transition state for conversion of RuF5 and HCOOH into Ru(HCOO)F4 and HF by homogeneous vapor-phase protonolysis, multiplicity 4 / ωB97X-D3(BJ) / absolute value of the imaginary frequency: 158 cm^-1 / Hirshfeld group charge Q of the atoms originating from the first reactant: -0.02 e / fragment spin population of reactant 1: 2.91
interstitial Fe near the Si(001)/Si4O5N2 interface, 0.2 Å into the Si from interface 2, bonded to 1 N + 4 Si at charge +2, bonded to 1 N + 5 Si at charge -1 / hybrid DFT (HSE06) (remark: one site in one model) / integrated spin density in charge state +2: 2 Bohr magnetons / shortest bond length of the Fe atom, to N, charge state +2: 2.109 Å / partial charge of the iron atom from intrinsic atomic orbitals, charge state +2: 0.62 e / Hirshfeld spin population of the most spin-polarized atom, Fe, charge state +2: 2.30 Bohr magnetons
Sn on Ga's site near the interface of amorphous Al2O3 on amorphous InGa3Zn2O8, 0.7 Å into the amorphous InGa3Zn2O8 from interface 1, at a site bonded to 4 O, Fermi level at the VBM of amorphous InGa3Zn2O8, against grey Sn and α-Ga / HISS (remark: one site in one model; includes a wider rearrangement of the stack; not converged with the cell's size; a hybrid's energy for a metal is a doubtful reference; not checked against measurements) / formation energy of the defect with charge q = -1: 5.17 eV
Ba-doped polar orthorhombic Hf0.5Zr0.5O2 (Pca2₁) with Ba on 3.12% of cation sites and charge-compensating vacancies on 1.56% of O sites, film orientation (001), biaxial strain +2%, one Zr16Hf15BaO63 SQS, switching path: uniform, via Pbcm, oxygen through the cation planes / r2SCAN+rVV10 / volume per cation site (TS): 33.73 Å³ / theoretical energy band gap (at the transition state): 3.60 eV
non-crystalline In-Zn oxide of metal composition In:Zn = 5:1, O atom (neighbours Zn at 2.00 Å (which has 5 O), In at 2.09 Å (6 O), In at 2.12 Å (6 O); 2.66 Å from the defect) at an O vacancy (charge +2; the missing O was bonded to 4 In; nearest metals In at 2.0 Å, In at 2.5 Å, In at 2.9 Å, In at 3.0 Å and Zn at 3.2 Å) / DFT (r2SCAN) (remark: not checked against measurements; a learned potential made the glass; includes a lasting rearrangement of the glass; without the cell's charged background, about 0.2 eV higher per unit of positive charge; with the core hole its sign may differ) / initial-state chemical shift of the O 1s binding energy from its mean in the defect-free film: -0.67 eV / defect-induced initial-state shift in the O 1s binding energy of the same atom: -0.71 eV
CH3CH2I* decomposition to CH3CHI* and H* on the (110) face of molybdenum carrying 2.3 acetylacetonate groups per square nanometer, 1.75 nm² cell, acac: acetylacetonate / harmonic transition-state theory on r2SCAN+rVV10//rev-vdW-DF2 (remark: the same calculation in rev-vdW-DF2 missed its lab check on clean surfaces' barriers; the layer has a lower arrangement that the search missed; any barrier to entering the layer is left out) / log10 of the reactive uptake coefficient at 300 °C, excluding site blocking by the layer: -2.5
non-crystalline In–Ga–Zn oxide with [In]:[Ga]:[Zn] = 1:4:1, Ga atom (bonded to 4 O; 3.60 Å from the defect) at an O vacancy (charge 0; the missing O was bonded to 3 Ga; nearest metals Ga at 1.4 Å, Ga at 1.7 Å, Ga at 2.4 Å, Ga at 3.5 Å and In at 3.6 Å) / DFT (r2SCAN) (remark: not checked against measurements; a learned potential made the glass; with the core hole its sign may differ) / initial-state chemical shift of the Ga 1s binding energy from its mean in the defect-free film: -0.07 eV / defect-induced initial-state shift in the Ga 1s binding energy of the same atom: -0.14 eV
CH3CH2OH adsorbed on Ru(0001) precovered with 1.3 hfac per nm², 1.59 nm² cell, hfac: hexafluoroacetylacetonate / rev-vdW-DF2 (remark: this method missed its lab check on clean surfaces) / surface binding energy of the adsorbate, E_b (negative if bound): -1.34 eV
bond-switch-generated a-SiO2 of normal density, one Xe atom, lowest-energy interstitial site of one cell, centre 3.67 Å from the nearest pristine host atom, shortest contact with the host Xe···O 3.69 Å, static configuration / r2SCAN+rVV10 (remark: the glass is a bond-switching model) / highest harmonic vibrational wavenumber of the guest in the rigid glass: 30 cm^-1 / rigid-host harmonic frequency ω of guest mode 2 (in descending order of frequency): 20 cm^-1 / 3rd highest harmonic frequency of the guest (host atoms fixed): 10 cm^-1
cubic yttrium oxide, Ca_{Y}–Ge_{Y} center, most stable configuration of each charge state / hybrid DFT (HSE06) (remark: not checked against measurements) / lowest principal elastic dipole moment at charge 0 (positive sign: defect expands the lattice): -9.1 eV / P_2 (q = 0), elastic dipole tensor eigenvalue with P_1 ≤ P_2 ≤ P_3 (positive for expansion): -7.1 eV / largest principal value of the elastic dipole tensor in charge state 0 (positive for lattice expansion): -3.7 eV
Si (silicon), N_{Si}–Se_{Si} center, charge 0, spin 1/2, about C3v symmetry, nucleus: Se with 3 Si at 2.42 to 2.43 Å, part of the defect, 2.42 Å from the atom with the most spin / DD-PBE0 on HSE06 geometries (remark: the cell is far too small for this state; sensitive to the k-mesh; the isotropic part lacks core polarization) / isotropic ⁷⁷Se hyperfine coupling constant: 657 MHz / uniaxial hyperfine parameter (A∥ − A_iso)/2 of selenium-77: 7.13 MHz
β-silicon nitride, Va_{Si}–H_{i} center, overall spin moment 0 μB when the defect charge is -1, 1 μB when it is -2, metastable arrangement when it is -2 / hybrid DFT (HSE06) (remark: a lower electronic state was found; one charge is never the lowest (negative U); the carrier moves to other atoms on the way, and a lower barrier may exist; one vibration describes it poorly; such barriers missed their lab check, and real ones can be far lower) / ΔE_b for electron capture, q = -1 (classical, from potential energy curves along the configuration coordinate): 0.00 eV / Marcus-theory energy barrier to electron capture, initial charge -1: 0.01 eV